Ti10Sn7 (P-31m), (10-11) surface, 8.7 Å film by DFT-LDA => electron work function 3.99 eV
Hf8Sn(100) surface (I4/mmm), 14.2 Å thin film by vdW-DF-C09 => electron work function 3.09 eV
Pd4Au(001) surface (Immm), 6.9 Å thin film by HSE06 hybrid DFT => electron work function 5.00 eV
Ag2Al(100) surface (P4/nmm), 4.3 Å thin film by HSE06 hybrid DFT => electron work function 4.29 eV
Ag4CuIn(11-20) surface (P3m1), 5.9 Å thin film by r2SCAN meta-GGA => electron work function 4.27 eV
Cu2ZnAl2(100) surface (Pmmn), 4.1 Å thin film by HISS => electron work function 4.44 eV
NiHfAs2(001) surface (Pnma), 13.0 Å thin film by TASK => electron work function 4.57 eV
NiCu2Al(100) surface (I4/mmm), 5.3 Å thin film by vdW-DF2 => electron work function 4.83 eV